Formula & Space group & Theory & Computed onset above band gap [eV] & Onset of direct absorption at 10 per μm [eV] & Direct absorption at 589 nm [per μm] & Efficiency of an ideal solar cell 0.5 μm thick by direct absorption [%] \\
\hline
Au2ScO4 & C2/c & r²SCAN shifted to the HSE06 gap & 0.14 & 1.97 & 44 & 22.3 \\
BaAg2SiTeSe3 & Cm & r²SCAN+rVV10 shifted to the HSE06 gap & 1.18 & 2.96 & 0.16 & 7.4 \\
CsKMoSe4 & P2_1/m & r²SCAN+rVV10 shifted to the HSE06 gap & 0.09 & 2.11 & 10 & 24.5 \\
Cu2Mn3V(PO4)6 & P1 & r²SCAN+U shifted to the HSE06 gap & 0.05 & 3.10 & 0.00 & 12.6 \\
FrTlTe2 & I4/mcm & r²SCAN shifted to the HSE06 gap + spin-orbit coupling & 1.03 & 1.88 & 21 & 7.6 \\
double perovskite Sr2CuIrO6 & - & r²SCAN shifted to the HSE06 gap & 0.13 & 2.06 & 19 & 24.4 \\
C10H9N3O2S2 & P-1 & r²SCAN+rVV10 shifted to the HSE06 gap & 0.09 & 2.46 & 0.00 & 14.6 \\
CeRhSe3 & Pnma & r²SCAN shifted to the HSE06 gap & 0.18 & 1.28 & 46 & 22.0 \\
CsTl2Bi2Cl9 & P-3m1 & r²SCAN shifted to the HSE06 gap + spin-orbit coupling & 0.18 & 3.03 & 0.00 & 7.4 \\
BaAuScSe3 & P2_1/m & r²SCAN+rVV10 shifted to the HSE06 gap & 0.03 & 2.59 & 4.8 & 23.9 \\
AgBiZrS4 & Imma & r²SCAN shifted to the HSE06 gap & 0.61 & 2.41 & 3.6 & 16.7 \\
Fr2Ga2As2O & C2/m & r²SCAN+rVV10 shifted to the HSE06 gap & 0.33 & 2.75 & 3.9 & 21.7 \\